First-principles data

According to r2SCAN molecular dynamics, the recoil ejection of HfCl(OH2) from the surface of amorphous HfO2 with 6.7 OH per nm², then modified (added HCl: 3.3 per nm²) (kick along the outward normal to the group fragment of 1 Hf, 1 Cl, 1 O and 2 H as a whole, which has 5 Hf-O bonds to the surface and whose Hf lies 2.37 Å below the highest atom, 1.19 nm² cell at 0 K, one trajectory after a recoil of 11.6 eV) (remark: may be off, as the trajectory didn't conserve energy well; a learned potential made the glass) has a potential energy gain after 283.3 fs of 8.50 eV, a potential energy gain after 380.8 fs of 8.63 eV and a potential energy gain after 430.3 fs of 8.47 eV.
According to r2SCAN molecular dynamics, the recoil ejection of OH from the surface of α-cristobalite SiO2(101) with 4.9 F per nm², then modified (added HF: 0.6 per nm²) (kick along the outward normal to the group OH as a whole, which has 1 O-Si bond to the surface and whose O lies 0.61 Å below the highest atom, 1.63 nm² cell at 0 K, one trajectory after a recoil of 8.219 eV) has a potential energy gain after 95.81 fs of 6.75 eV and a potential energy gain after 122.81 fs of 6.54 eV.